When a C dangling bond (backed by three Si) with added NH2 near the interface of SiO2 on the polar faces of 4H-SiC (1.0 Å into the 4H-SiC from interface 2, the C face, (000-1), of 4H-SiC against SiO2) is calculated with TASK (remark: one site in one model; one charge is only metastable; a lower structure may be missing; the defect moves or rebonds away from this site; its depth differs with its charge; the same calculation in HSE06 missed its lab check), the E(+2/+1) − EV in terms of the 4H-SiC valence band edge is -0.74 eV.